At the MACE-MPA-0 (machine-learned potential) level, Co5Pd3 in R3m shows a bulk modulus B of 179 GPa. According to PET-OMat-S (machine-learned potential), Ba3NiRu2Ir3As6 in F222 has a bulk modulus B of 76 GPa. At the DFT (PBEsol) level, Zr5Ta3C4 in Cm shows a bulk modulus B of 167 GPa. At the PET-OMat-S (machine-learned potential) level, HfTi3Cr3N7 in R3m shows a bulk modulus B of 223 GPa.